Relaxed structures from a DFT study of interstitial H near the interface of amorphous HfO2 on monolayer WS2

They can include metastable forms and reference structures, such as a clean host or a free molecule. Learned potentials proposed many of the starting structures, and made any amorphous part.

A periodic cell (H17Hf92O192S64W32, charge -1), relaxed in HSE06+D3(BJ):
397
Lattice="12.6809 10.9819 0 -12.6808 10.9819 0 0 0 19.6542" pbc="T T T"
S 1.262 1.335 1.544
S -3.482 4.074 1.504
S -0.308 4.073 1.523
S -5.092 6.837 1.502
S -1.901 6.823 1.497
S 1.267 6.822 1.519
S 4.409 6.83 1.547
S 7.592 6.822 1.515
S -9.832 9.588 1.536
S -6.68 9.586 1.55
S -3.499 9.596 1.542
S -0.315 9.585 1.503
S 2.847 9.579 1.516
S 6.004 9.561 1.522
S 9.189 9.582 1.53
S -8.266 12.322 1.549
S -5.094 12.32 1.531
S 1.251 12.318 1.526
S 4.405 12.321 1.505
S 7.592 12.313 1.478
S 10.788 12.323 1.53
S -6.68 15.059 1.533
S -3.49 15.055 1.535
S -0.322 15.058 1.527
S 2.828 15.062 1.535
S 5.998 15.064 1.497
S -1.906 17.801 1.509
S 1.262 17.813 1.521
S 4.407 17.826 1.539
S -0.31 20.568 1.511
S 2.837 4.072 1.558
S -1.908 12.327 1.552
W -3.502 5.915 3.039
W -1.895 8.652 3.048
W 6.003 11.402 3.04
W 9.174 11.415 3.049
W 7.592 14.145 3.032
W -0.324 0.416 3.087
W -1.906 3.174 3.072
W 1.255 3.16 3.104
W -6.671 5.911 3.055
W -0.322 5.911 3.063
W 2.839 5.911 3.091
W 6.011 5.915 3.077
W -8.257 8.663 3.094
W -5.094 8.653 3.07
W 1.262 8.656 3.06
W 4.424 8.662 3.079
W 7.589 8.653 3.062
W -9.846 11.406 3.105
W -6.676 11.408 3.096
W -3.508 11.415 3.086
W -0.321 11.395 3.082
W 2.835 11.405 3.074
W -8.255 14.149 3.1
W 1.255 14.143 3.09
W 4.426 14.147 3.063
W -5.088 14.153 3.076
W -1.905 14.161 3.093
W -3.502 16.898 3.064
W -0.32 16.895 3.069
W 2.84 16.893 3.08
W -1.893 19.637 3.051
W 1.261 19.64 3.072
S 1.238 1.326 4.65
S -3.512 4.091 4.591
S -0.335 4.098 4.63
S -5.082 6.818 4.604
S -1.924 6.821 4.592
S 1.254 6.832 4.625
S 4.432 6.833 4.633
S 7.6 6.836 4.617
S -3.49 9.547 4.589
S -9.846 9.564 4.643
S -6.664 9.568 4.645
S -0.317 9.551 4.602
S 2.837 9.572 4.623
S 6.016 9.585 4.619
S 9.19 9.565 4.576
S -5.092 12.33 4.639
S -1.919 12.319 4.633
S 1.252 12.306 4.631
S 4.434 12.317 4.612
S 7.575 12.313 4.577
S 10.74 12.321 4.618
S -6.662 15.075 4.633
S -3.503 15.079 4.629
S -0.318 15.083 4.633
S 2.856 15.06 4.63
S 6.023 15.06 4.597
S -1.918 17.812 4.603
S 1.262 17.81 4.627
S 4.437 17.798 4.626
S -0.322 20.542 4.615
S 2.846 4.087 4.653
S -8.258 12.32 4.655
H -3.667 10.167 6.69
H 9.247 10.012 6.768
H 8.382 14.211 6.78
H -1.39 18.473 6.941
H -1.405 7.435 6.993
O 2.425 2.111 7.247
O 2.465 13.013 7.226
O 8.224 13.382 7.245
H -3.678 14.432 7.163
O -0.705 2.521 7.285
O -0.794 10.704 7.264
O 11.73 10.769 7.341
O -0.632 13.603 7.339
O -0.53 7.551 7.372
O 9.098 10.708 7.41
O -3.537 10.84 7.361
O -0.534 18.579 7.364
H 6.252 5.447 7.45
H 6.296 16.433 7.49
O 1.555 4.774 7.636
O -5.957 6.316 7.59
O 6.717 6.291 7.554
Hf -1.957 12.221 7.565
Hf 10.443 12.337 7.638
O 1.591 15.803 7.623
O 3.593 6.601 7.679
O 3.612 17.689 7.683
O 4.295 9.785 7.841
O -7.376 14.895 7.822
O 5.285 14.931 7.811
O -8.42 9.884 7.856
O -3.741 13.846 7.93
O 1.895 9.802 7.959
O -10.828 9.869 7.979
O 5.142 12.055 8.243
Hf 0.91 2.885 8.312
Hf 3.548 4.698 8.323
Hf 3.074 11.508 8.325
O -7.534 12.142 8.294
Hf 1.045 13.886 8.334
Hf 3.575 15.796 8.318
O -1.64 5.095 8.387
Hf -0.04 9.328 8.404
Hf -9.631 11.6 8.365
O -1.681 16.049 8.357
Hf -0.117 20.404 8.393
O -5.136 9.058 8.479
Hf 0.13 5.88 8.629
Hf 3.248 8.223 8.649
O 7.536 8.936 8.55
Hf 6.536 13.561 8.564
Hf 0.097 16.873 8.591
Hf -9.486 8.318 8.652
Hf -6.108 13.623 8.694
H -2.763 2.826 8.757
Hf 5.972 10.2 8.862
Hf -6.739 10.275 8.87
O 1.284 7.588 9.099
O 1.271 18.562 9.099
O 1.041 1.189 9.335
Hf 7.177 7.011 9.283
Hf -5.465 7.137 9.255
O 7.485 11.624 9.3
O -5.202 11.706 9.273
O 1.029 12.155 9.312
O -1.994 8.883 9.411
Hf -3.593 10.108 9.419
O -1.987 19.795 9.447
O -3.591 6.479 9.476
Hf 9.088 10.028 9.465
O 10.445 11.635 9.52
O -2.229 11.74 9.458
O 7.618 15.226 9.513
O -3.588 17.427 9.47
O 2.973 3.192 9.633
O 5.269 8.05 9.588
O -7.381 8.16 9.584
O 2.953 14.239 9.589
O -5.21 15.416 9.594
Hf -3.067 15.419 9.62
Hf -2.984 4.452 9.691
O 0.553 4.29 9.915
O 0.543 15.282 9.876
O 3.695 5.538 10.206
O 3.694 16.557 10.211
O 0.406 9.775 10.35
O 3.135 11.185 10.339
O -9.531 11.197 10.362
O 0.403 20.769 10.365
O -0.443 6.607 10.517
O 5.972 13.515 10.522
O -0.469 17.553 10.5
O -6.732 13.562 10.562
O -1.573 14.196 10.594
O -1.523 3.23 10.791
O -9.619 8.337 10.768
O 3.054 8.311 10.781
O -6.911 10.62 10.806
O 5.736 10.56 10.784
O 8.45 8.524 10.915
O -4.245 8.585 10.868
O -6.201 6.179 10.986
Hf -2.455 7.401 10.953
Hf -2.464 18.337 10.979
O 6.475 6.229 11.134
O -4.134 13.664 11.052
Hf 0.885 8.046 11.212
Hf -11.525 11.551 11.22
Hf 1.161 11.551 11.196
O 8.55 13.609 11.179
Hf 0.853 19.016 11.181
Hf -8.045 7.019 11.276
Hf 4.598 6.976 11.326
O -3.81 10.964 11.333
Hf -2.38 12.585 11.348
O -2.377 5.418 11.44
O 8.856 10.906 11.376
Hf 7.086 12.039 11.431
Hf 10.297 12.556 11.354
O -2.415 16.332 11.398
Hf 2.981 3.972 11.501
Hf -5.581 12.081 11.456
Hf 2.998 14.975 11.481
Hf 6.883 15.104 11.515
Hf -5.823 15.168 11.602
Hf -0.464 15.671 11.645
Hf -0.444 4.722 11.716
Hf -8.651 10.215 11.887
Hf 4.013 10.197 11.874
O 1.556 5.38 12.028
O 1.533 16.341 12.004
O 1.816 13.298 12.118
O 1.809 2.314 12.155
O -1.042 8.326 12.16
O -0.643 11.783 12.22
O -1.047 19.278 12.159
O -0.632 0.78 12.254
O 4.908 4.252 12.345
O 4.929 15.214 12.304
O -7.441 8.617 12.501
O 5.196 8.607 12.515
O -10.627 10.245 12.498
O 2.02 10.216 12.477
Hf -4.413 9.327 12.788
Hf 8.29 9.316 12.804
O -4.49 4.691 13.041
O -3.394 7.432 13.005
O -3.384 18.389 13.046
O 1.53 18.864 13.027
O 1.532 7.873 13.062
O -8.144 11.63 13.092
O 4.505 11.605 13.089
O -5.808 13.435 13.081
O 6.84 13.405 13.085
O -4.476 15.685 13.085
O 3.786 17.535 13.112
O 3.782 6.543 13.188
O -5.549 10.897 13.198
O 7.094 10.854 13.182
O -2.866 12.708 13.328
O 9.831 12.657 13.359
O -0.358 14.574 13.388
O -0.339 3.613 13.451
O 9.976 9.836 13.587
O -2.726 9.865 13.554
O 2.82 4.024 13.747
O -0.467 6.175 13.689
O 2.837 15.003 13.714
O -0.472 17.145 13.663
Hf 1.814 6.074 14.027
Hf 1.829 17.063 13.982
Hf -1.617 7.971 14.074
Hf -1.599 18.936 14.095
Hf 1.351 2.612 14.192
O -6.625 5.977 14.197
O 6.047 5.983 14.245
Hf -1.485 11.371 14.154
Hf 11.209 11.352 14.174
Hf 1.351 13.597 14.157
Hf -7.647 7.743 14.338
Hf -4.125 14.028 14.324
Hf 8.555 14.002 14.275
Hf -4.598 6.296 14.403
Hf 5.04 7.768 14.361
O -5.478 8.337 14.408
O 7.199 8.334 14.433
Hf 1.613 9.454 14.404
Hf 5.906 11.89 14.448
Hf 4.695 15.45 14.441
Hf -4.601 17.296 14.448
Hf 1.631 20.435 14.395
Hf 4.666 4.497 14.494
Hf -6.769 11.905 14.473
O -0.419 9.612 14.567
O -0.396 20.571 14.579
O -10.949 11.527 14.704
O 1.719 11.53 14.68
O -9.089 9.12 14.842
O 3.564 9.106 14.865
Hf -1.091 4.794 15.212
O -2.651 6.207 15.151
O -7.863 13.511 15.188
O 4.814 13.498 15.167
Hf -1.079 15.781 15.178
O -2.656 17.167 15.178
O 0.982 15.556 15.328
O -0.209 1.762 15.396
O 0.972 4.58 15.38
O 1.358 7.548 15.407
O -0.213 12.764 15.369
O 1.409 18.524 15.377
O -2.477 3.292 15.48
O -4.836 4.548 15.518
O 3.456 5.85 15.521
O 7.551 12.777 15.548
O -2.467 14.28 15.483
O 3.505 16.851 15.456
O -5.138 12.798 15.573
O -4.844 15.54 15.56
O -6.947 10.336 15.7
O 5.721 10.312 15.684
O -2.469 11.548 15.834
O -2.713 8.731 15.9
O 9.996 8.713 15.923
O 10.217 11.528 15.858
O 2.289 13.58 16.125
O 2.288 2.598 16.158
O -7.407 7.827 16.367
O 5.247 7.825 16.399
O -0.649 17.541 16.419
O -0.676 6.527 16.493
O -4.803 6.956 16.493
O 7.869 6.97 16.527
Hf -5.585 8.919 16.59
Hf 7.067 8.925 16.607
O -7.371 15.518 16.647
O 5.324 15.509 16.608
O -10.996 9.676 16.66
O 1.661 9.687 16.666
Hf -11.372 11.708 16.749
Hf 1.303 11.72 16.729
Hf -8.754 9.523 16.857
Hf 3.9 9.52 16.871
Hf -1.434 2.093 17.069
Hf -2.486 7.135 17.134
Hf -1.432 13.095 17.055
Hf 4.262 13.445 17.117
Hf -8.425 13.452 17.142
Hf -2.451 18.103 17.15
O -0.829 4.077 17.195
O -4.577 10.541 17.189
O 8.104 10.517 17.203
O -0.814 15.086 17.169
Hf 1.248 3.991 17.338
Hf -5.448 5.084 17.334
Hf 0.848 7.733 17.278
O -9.312 11.523 17.334
O 3.358 11.53 17.323
Hf 1.261 14.978 17.299
Hf 0.877 18.715 17.25
Hf -2.395 10.205 17.367
Hf 10.296 10.187 17.387
O -0.59 11.138 17.437
Hf -5.455 16.081 17.372
Hf 3.845 16.982 17.44
Hf 3.821 6.002 17.488
O 12.101 11.113 17.46
Hf 7.777 12.544 17.512
Hf -4.915 12.557 17.537
O 3.072 7.929 17.837
O 3.106 18.903 17.812
O 1.659 5.931 17.897
O 5.831 12.558 17.937
O 1.68 16.912 17.852
O -1.043 8.486 17.952
O -6.856 12.57 17.967
O 0.58 13.216 18.028
O 3.286 14.994 18.05
O -0.998 19.429 17.969
O 0.577 2.217 18.051
O 3.274 4.01 18.089
O 7.846 14.428 18.144
O -3.488 5.673 18.246
O -7 9.451 18.158
O 5.651 9.495 18.162
O -2.916 12.288 18.21
O 9.762 12.268 18.222
O -4.845 14.439 18.179
O -3.674 8.534 18.283
O 9.067 8.525 18.316
O -3.479 16.652 18.261
O -6.983 6.105 18.528
H -6.815 10.322 18.528
H 5.83 10.384 18.493
H -3.113 4.883 18.642
O 5.69 6.113 18.561
H -3.116 15.856 18.654
H -6.82 6.899 19.041
H 5.856 6.894 19.091
H -3.783 8.42 19.228
H 8.994 8.403 19.262
